Calculations on Mg2Rh5GeB2 (P4/mbm) with PBEsol, quasi-harmonic to first order yield a DFT-PBEsol average linear TEC in the range 300–1000 K of 10.3 ×10⁻⁶ K⁻¹, a PBEsol coefficient of linear thermal expansion (CLTE) at room temperature, averaged over the three axes of 9.3 ×10⁻⁶ K⁻¹, a mode-averaged Grüneisen parameter at room temperature calculated with the PBEsol functional of 1.99 and a PBEsol thermal pressure coefficient at room temperature of 5.73 MPa/K. Calculations on Hf3AlN (Cmcm) with PBEsol, quasi-harmonic to first order yield a DFT-PBEsol average linear TEC in the range 300–1000 K of 7.5 ×10⁻⁶ K⁻¹, a PBEsol coefficient of linear thermal expansion (CLTE) at room temperature, averaged over the three axes of 6.8 ×10⁻⁶ K⁻¹ and a mode-averaged Grüneisen parameter at room temperature calculated with the PBEsol functional of 1.43. Calculations on ScNb4GaSi3 (No. 4) with PBEsol, quasi-harmonic to first order yield a DFT-PBEsol average linear TEC in the range 300–1000 K of 7.5 ×10⁻⁶ K⁻¹, a PBEsol coefficient of linear thermal expansion (CLTE) at room temperature, averaged over the three axes of 6.8 ×10⁻⁶ K⁻¹, a mode-averaged Grüneisen parameter at room temperature calculated with the PBEsol functional of 1.52 and a PBEsol thermal pressure coefficient at room temperature of 3.43 MPa/K. With PBEsol, quasi-harmonic to first order, we obtain for EuNbN2 (No. 166) a DFT-PBEsol average linear TEC in the range 300–1000 K of 9.7 ×10⁻⁶ K⁻¹, a PBEsol coefficient of linear thermal expansion (CLTE) at room temperature, averaged over the three axes of 8.5 ×10⁻⁶ K⁻¹ and a mode-averaged Grüneisen parameter at room temperature calculated with the PBEsol functional of 1.95. Calculations on La3HfBi5 (No. 193) with PBEsol, quasi-harmonic to first order yield a DFT-PBEsol average linear TEC in the range 300–1000 K of 13.4 ×10⁻⁶ K⁻¹, a PBEsol coefficient of linear thermal expansion (CLTE) at room temperature, averaged over the three axes of 13.3 ×10⁻⁶ K⁻¹, a mode-averaged Grüneisen parameter at room temperature calculated with the PBEsol functional of 1.74 and a PBEsol thermal pressure coefficient at room temperature of 2.44 MPa/K. Calculations on Th2Pd3Ge4 (No. 38) with PBEsol, quasi-harmonic to first order yield a DFT-PBEsol average linear TEC in the range 300–1000 K of 11.9 ×10⁻⁶ K⁻¹, a PBEsol coefficient of linear thermal expansion (CLTE) at room temperature, averaged over the three axes of 11.5 ×10⁻⁶ K⁻¹, a mode-averaged Grüneisen parameter at room temperature calculated with the PBEsol functional of 2.19 and a PBEsol thermal pressure coefficient at room temperature of 4.58 MPa/K. With PBEsol, quasi-harmonic to first order, we obtain for Zr3O (No. 182) a DFT-PBEsol average linear TEC in the range 300–1000 K of 8.1 ×10⁻⁶ K⁻¹, a PBEsol coefficient of linear thermal expansion (CLTE) at room temperature, averaged over the three axes of 7.2 ×10⁻⁶ K⁻¹ and a mode-averaged Grüneisen parameter at room temperature calculated with the PBEsol functional of 1.41. Calculations on LaB2C4 (C2/c) with PBEsol, quasi-harmonic to first order yield a DFT-PBEsol average linear TEC in the range 300–1000 K of 4.1 ×10⁻⁶ K⁻¹, a mode-averaged Grüneisen parameter at room temperature calculated with the PBEsol functional of 0.72 and a PBEsol thermal pressure coefficient at room temperature of 1.22 MPa/K.